Simulation summary

Task: estimate the ωB97M-V//ωB97X-D3(BJ) result for the addition channel of the gas-phase WO2Cl2 + H2O reaction leading to WO(OH)2Cl2.
Answer: Eckart tunneling factor at the highest transition state (100 °C) 6.1, Eckart tunneling factor at the highest transition state (200 °C) 2.8, Eckart tunneling factor at the highest transition state (300 °C) 2 and Eckart tunneling factor at the highest transition state (400 °C) 1.6

Q: What does binary-encounter-Bethe (BEB) theory on Hartree-Fock orbitals with an ωB97M-V threshold give for gaseous Ru(chd)(CO) (name: carbonyl(1,3-cyclohexadiene)ruthenium) (remark: not checked against measurements; Hartree-Fock's electronic state may differ from DFT's)?
A: The peak total electron-impact ionization cross section is 22.7 Å² and the electron energy at the peak of the ionization cross section is 76 eV.

Q: What does scalar-relativistic MP2 give for an isolated neutral K–Ti atom pair (vs. Ecm, classical scattering on the repulsive part of V(r), lowest state found) (remark: not checked against measurements; less sure, as one determinant describes the pair poorly)?
A: The momentum-transfer cross section (at 100 eV) is 3.45 Å², the momentum-transfer cross section (at 300 eV) is 1.95 Å², the momentum-transfer cross section (at 1000 eV) is 0.958 Å² and the momentum-transfer cross section (at 3000 eV) is 0.434 Å².

Q: What does rev-vdW-DF2 give for the reaction Ir(MeCp)(cod)* → Ir(cod)* + (MeCp)* on Ir(111) precovered with 0.6 (MeCp) per nm² (1.61 nm² cell, cod: 1,5-cyclooctadiene) (remark: this method missed its lab check on clean surfaces' barriers; the saddle is mainly another motion than the bond's breaking)?
A: The activation barrier from the adsorbed reactant is 1.11 eV.

Task: estimate the r2SCAN result for an isolated 1.84 nm thick (110) slab of CuAl2 intermetallic [I4/mcm] (17 atomic layers, Al termination on both faces, as-cut d12 = 1.35 Å to the subsurface Al layer, ordered N overlayer on the top face, coverage 4.9 atoms nm⁻²).
Answer: density of states at the Fermi level (per atom of the conductor) 0.314 states/(eV atom)

Q: What does ωB97M-V//r²SCAN+rVV10 give for the reaction O-H* + BuCCH → O-(BuCCH·H)* (BuCCH = 1-hexyne) on amorphous HfO2 with 6.7 OH per nm² (1.19 nm² cell) (remark: r2SCAN+rVV10 missed its lab check on barriers; a lower path may exist; one patch of a glass that a learned potential made)?
A: The activation barrier (from the adsorbed state) is 1.86 eV and the transition-state energy (relative to the separated reactants) is 0.82 eV.

Task: estimate the r²SCAN+rVV10 result for the reaction B-N + HF → B-F + H-N of one molecule with one B-N bond in sp²-bonded amorphous phase of BN (TS, one representative scissile bond (originally 1.46 Å), attacked B centre bound to 3 N, leaving-group N bound to 3 B at 121° and 129° to the scissile bond) (remark: the glass is a bond-switching model).
Answer: Bader charge of the attacked B 2.30 e, Bader charge of the leaving N -2.17 e, Bader charge of the molecule's F -0.76 e and Bader charge of the transferred H 0.61 e

Task: estimate the HSE06 result for O vacancy decorated with 2 F atoms near the amorphous Al2O3/amorphous InGaZnO4 interface (d_int = 1.5 Å (in a-InGaZnO4, from interface #1)) (remark: one site in one model; a nearby site is lower; a lower state of another sort isn't counted; a lower structure may be missing; includes a wider rearrangement of the stack; not checked against measurements).
Answer: binding energy (positive if bound) relative to 2 separate atoms of interstitial F 6.3 Å into the amorphous InGaZnO4 (Fermi level at the CBM of amorphous InGaZnO4) 2.40 eV